DFT results

formula; symmetry; case; method; remark; result
orthorhombic In2Mg5(0 2 1) surface; Ibam; top layer Mg, then Mg and MgIn2; r²SCAN; -; outer atoms move out from slab middle (Mg) -0.28 Å
monoclinic AgCrCuF6(1 1 0) surface; C2/c; top layer Cu (out of CuCrF), then 2 F (out of 3 F), F (out of 3 F), CrF (out of CuCrF) and F; r2SCAN+U; -; surface energy 0.49 J/m2
GdxY1−xNbO4 (x = 0.5); C2/c; chemically disordered alloy; r²SCAN; -; mean sizes of spin moments in atomic spheres (Gd) 6.88 μB
Sb2(SO4)3; P21/c; interstitial Cu; r2SCAN with HSE06 band edges; -; "transition level above valence band (0/-1) 3.99 eV; transition level below conduction band (0/-1) 1.59 eV"
monoclinic Ba2O11Te2V2(0 0 1) surface; P2_1/m; top layer O, then V, 2 O, O, BaO and 2 Te; r²SCAN; -; outer atoms move out from slab middle (O) -0.06 Å
cassiterite (stannic oxide); -; (Zn_Sn + Zn_Sn) complex; PBE0; the host may rearrange around Zn_Sn–Zn_Sn(-2); binding energy (positive if they attract) (Zn_Sn(-1) + Zn_Sn(-1) → Zn_Sn–Zn_Sn(-2)) 0.99 eV
orthorhombic Bi4Pd4Sr3(1 0 7) surface; Immm; top layer Pd, then Pd and 2 Bi; r2SCAN+rVV10; -; work function 3.87 eV
CaF2; Fm-3m; Na on Ca's site; DD-RSH-CAM; further charges may be stable; "transition level above valence band (+2/+1) 2.93 eV; transition level below conduction band (+2/+1) 10.41 eV; transition level above valence band (+1/0) 2.97 eV; transition level below conduction band (+1/0) 10.37 eV; transition level above valence band (0/-1) 3.85 eV; transition level below conduction band (0/-1) 9.49 eV"
alpha-magnesium pyrovanadate; -; point defect Va_Mg, site 4e at 0.31 0.11 0.18; r2SCAN with HSE06 band edges; -; "unpaired electrons (charge +3) 1; unpaired electrons (charge +2) 0.00; unpaired electrons (charge +1) 1; unpaired electrons (charge 0) 0.00; unpaired electrons (charge -2) 0.00"
monoclinic hafnia; -; (F_O + Zr_Hf) complex; r²SCAN; -; "lowest energy found relative to the nearest pair (charge +1, 3.57 Å apart) 0.01 eV; lowest energy found relative to the nearest pair (charge +1, 3.73 Å apart) 0.01 eV; lowest energy found relative to the nearest pair (charge +1, 3.92 Å apart) 0.02 eV; lowest energy found relative to the nearest pair (charge +1, 4.28 Å apart) 0.01 eV; lowest energy found relative to the nearest pair (charge +1, 4.52 Å apart) 0.01 eV; lowest energy found relative to the nearest pair (charge +1, 4.77 Å apart) 0.01 eV"
orthorhombic scandium(III) telluride; Fddd; point defect Al_Sc, site 16g at 0.12 0.12 0.04, in the growth that favours it most; r2SCAN+rVV10 with HSE06 band edges; -; formation energy with Fermi level at valence band top (charge 0) 0.51 eV
triclinic C4H20MnN4O18V6(0 1 -1) surface; P-1; top layer H (out of O2H2), then half a plane of H, COH (out of C2OH2), half a plane of H, 2 N, CH (out of C2OH2), half a plane of H, VO2, H, O2H (out of O2H2) and O, from the bulk band edges; r2SCAN+U+rVV10; -; electron affinity 3.69 eV
cubic K3N11P6; P4_132; point defect Ba_K, site 8c at 0.75 0.75 0.75; HSE06; -; "transition level above valence band (+1/-1) 4.03 eV; transition level below conduction band (+1/-1) 1.37 eV; transition level above valence band (-1/-3) 5.39 eV; transition level below conduction band (-1/-3) 0.01 eV"
monoclinic ordered Hf0.5Zr0.5O2; Pc; (Sc_Hf + Y_Hf) complex, an ordered alloy; HSE06; "the host may rearrange around Sc_Hf–Y_Hf(+1); the host may rearrange around Sc_Hf(+1)"; binding energy (positive if they attract) (Sc_Hf(+1) + Y_Hf(0) → Sc_Hf–Y_Hf(+1)) 0.67 eV
monoclinic ZrO2; P21/c; C on O's site next to La on Zr's site; r²SCAN; -; "transition level above valence band (+3/0) 2.25 eV; transition level above valence band (0/-1) 2.53 eV; transition level above valence band (-1/-3) 2.86 eV"
Ba2Ca(BO3)2; C2/m; N on O's site, site 8j at 0.02 0.28 0.27; HSE06; -; "transition level above valence band (+1/0) 0.84 eV; transition level below conduction band (+1/0) 5.06 eV; transition level above valence band (0/-1) 2.81 eV; transition level below conduction band (0/-1) 3.08 eV"